Simulation summary

ωB97X-D3(BJ) run on gaseous MoO2(acac)⁺, singlet, cation of: (acetylacetonato)dioxomolybdenum finished: shortest Mo–O bond length (central atom to ligand) = 1.646 Å, longest centre–ligand distance r_max(Mo–O) = 1.936 Å, minimum O-Mo-O angle = 91 degrees, θ_max(O–Mo–O) = 116 degrees
ωB97X-D3(BJ) run on gaseous MoO2Cl(OEt)⁺, doublet, cation of: chloro(ethoxo)dioxomolybdenum (remark: the ion is at best metastable) finished: shortest Mo–O bond length (central atom to ligand) = 1.649 Å, longest centre–ligand distance r_max(Mo–O) = 2.035 Å, Mo-Cl internuclear distance = 2.206 Å, smallest chlorine–molybdenum–oxygen angle = 112 degrees, maximum bond angle θ(Cl-Mo-O) = 114 degrees, minimum O-Mo-O angle = 106 degrees
ωB97X-D3(BJ) run on gaseous MoOCl(OtBu)⁻, doublet, anion of: (tert-butoxo)chlorooxomolybdenum finished: shortest Mo–O bond length (central atom to ligand) = 1.678 Å, longest centre–ligand distance r_max(Mo–O) = 1.938 Å, Mo-Cl internuclear distance = 2.353 Å, smallest chlorine–molybdenum–oxygen angle = 118 degrees, maximum bond angle θ(Cl-Mo-O) = 120 degrees, O–Mo–O angle = 122 degrees
ωB97X-D3(BJ) run on gaseous MoO2Cl(OEt), name: chloro(ethoxo)dioxomolybdenum finished: shortest Mo–O bond length (central atom to ligand) = 1.669 Å, longest centre–ligand distance r_max(Mo–O) = 1.840 Å, Mo-Cl internuclear distance = 2.264 Å, smallest chlorine–molybdenum–oxygen angle = 109 degrees, maximum bond angle θ(Cl-Mo-O) = 110 degrees, O–Mo–O angle = 109 degrees